formula & case & functional & remark & F 1s core-level binding energy (CLBE, from the surface's pre-adsorption vacuum level, aligned to one measured peak) [eV] \\
\hline
(0001) surface of β-Si3N4 with NH2 and NH coverages of 6.0 and 6.0 nm⁻² & F atom (bonded to Ti; accepting an H bond from N; one of 2 alike) of intact adsorbed TiF4, θ = 0.67 nm⁻² & PBEsol ΔSCF on r2SCAN+rVV10 geometries & its lab check passed, but had no case like this & 689.19 \\
hydroxylated α-Al2O3(0001) surface with 15.3 bridging OH groups per nm² & F atom (bonded to Ta; accepting an H bond from O; one of 5 alike) of intact adsorbed TaF5, θ = 0.73 nm⁻² & PBEsol ΔSCF on r2SCAN+rVV10 geometries & its lab check passed, but had no case like this; a bond of the surface opens & 690.17 \\